amorphous InGaZnO4, O atom (bonded to 2 Ga and 1 Zn; 3.00 Å from the defect) at an O vacancy (charge +2; the missing O was bonded to 1 Ga and 2 Zn; nearest metals Zn at 1.9 Å, Ga at 2.1 Å, Zn at 2.6 Å, Zn at 2.8 Å and Zn at 3.3 Å) by LAK on r²SCAN geometries (remark: such values missed their lab check; a learned potential made the glass) → quadrupole coupling C_Q of ¹⁷O 4.73 MHz